Calculated properties

DFT (PBE) gives tetragonal MgIrGa2 in P42/mnm, #136 a D_calc of 7.94 g/cm³, an E_hull (compound itself excluded from the hull) of -47 meV/atom, a cohesive energy Ec of 3.96 eV per atom and an electronic density of states at the Fermi level N(EF) of 0.27 per eV per atom.